We ran PBE on the cubic palladium diselenide(100) surface (12.4 Å film) and found that its DOS within ~0.2 eV of E_F is 0.458 states/eV per atom.